CoSi2(111) with an Si-Co-Si surface trilayer, originally bare, with an adsorbed I density of 3.6 atoms nm⁻², lateral cell area of 1.10 nm² | r2SCAN+rVV10 (remark: from a provisional projection) | initial mean ICOHP of intact Si–Co backbonds, surface Si later bonded to 1 added I -2.43 eV | ⟨ICOHP⟩ of intact Si–Co backbonds, after modification, surface Si with 1 added I -2.29 eV